According to r2SCAN+rVV10, pseudomorphic V on bare cubic TaN(100) (remark: this method missed its lab check on wetting; includes a change of the substrate itself; a soft, vacancy-free slab, unlike the real crystal) has a ΔE per atom for adding monolayer 3 from unstrained bulk metal of -0.12 eV.